Within r2SCAN, Al3PdIrNiZr3 in P-6 is found to have a Zr-site V_zz of 4.54 ×10²¹ V/m², an asymmetry parameter of the electric field gradient at Zr of 0.21, an abs(C_Q) for Zr of 19.3 MHz, a frequency of the uppermost Zr NQR line of 5.74 MHz, a Ni-site V_zz of 3.58 ×10²¹ V/m² and an asymmetry parameter of the electric field gradient at Ni of 0.00.
Within r2SCAN+rVV10, BiPoI in P3m1 is found to have a nearest-neighbour bond length d(Bi–Po) of 3.11 angstrom and a nearest-neighbour bond length d(Bi–I) of 3.31 angstrom.
Within r2SCAN+U, Fe3O2F4 in P1 is found to have a number of 3d electrons per iron atom in filled states of 5.8, a centroid of the occupied Fe 3d PDOS (E_VBM = 0) of -5.81 eV, a number of 2p electrons per oxygen atom in filled states of 5.2, a centroid of the occupied O 2p PDOS (E_VBM = 0) of -3.54 eV, a number of 2p electrons per fluorine atom in filled states of 5.7 and a centroid of the occupied F 2p PDOS (E_VBM = 0) of -5.95 eV.
HfCu4Au in F-43m was studied in r2SCAN, where its stiffness coefficient c11 equals 268 GPa, its stiffness coefficient c12 equals 126 GPa and its stiffness coefficient c44 equals 83.3 GPa.
Within r2SCAN+SOC, FeCo in Fd-3m is found to have a spin magnetization μ₀M of 2.40 T. Experimentally, FeCo (phase not stated) has a saturation magnetisation of 2.4 T (Permendur, nominal 50% Co 50% Fe).
CaBi2O4 in R-3m was studied in HSE06, where its theoretical energy gap equals 3.21 eV.
Ni2IrZn4 in I4/mmm was studied in r2SCAN, where its cell volume per atom equals 13.8 Å³/atom.
C26H32N6NiO8 in P-1 was studied in r2SCAN+rVV10, where its energy above hull (E_hull) equals 246 meV per atom, its atomisation energy per atom equals 4.76 eV per atom and its density equals 1.64 g cm⁻³.
C20H17GeN in P-1 was studied in r2SCAN+rVV10 shifted to the HSE06 gap, where its direct-transition absorption onset at α = 1 × 10⁴ cm⁻¹ equals 4.99 eV, its theoretical absorption onset energy minus bandgap equals 0.05 eV, its direct-transition absorption onset at α = 10 × 10⁴ cm⁻¹ equals 5.36 eV, its direct contribution to the absorption coefficient at 589 nm equals 0.00 per μm and its theoretical maximum power conversion efficiency of a 0.5 μm thick solar cell from direct absorption equals 0.0 %.
Within r2SCAN, MnMoSrP2 in I-4m2 is found to have a Sr-site V_zz of -4.11 ×10²¹ V/m², an asymmetry parameter of the electric field gradient at Sr of 0.00, an abs(C_Q) for Sr of 30.3 MHz, a frequency of the uppermost Sr NQR line of 5.05 MHz, a Mo-site V_zz of 2.57 ×10²¹ V/m² and an asymmetry parameter of the electric field gradient at Mo of 0.00.
PdHg2KF8 in P-1 was studied in r2SCAN, where its size of the spin moment per palladium atom with spin-orbit interaction included equals 0.62 μB.
C6H8IN3O2 in P-1 was studied in r2SCAN+rVV10, where its number of 2p electrons per carbon atom in filled states equals 2.8, its centroid of the occupied C 2p PDOS (E_VBM = 0) equals -5.04 eV, its number of 1s electrons per hydrogen atom in filled states equals 0.7, its centroid of the occupied H 1s PDOS (E_VBM = 0) equals -5.32 eV, its number of 2p electrons per oxygen atom in filled states equals 4.4 and its centroid of the occupied O 2p PDOS (E_VBM = 0) equals -3.35 eV.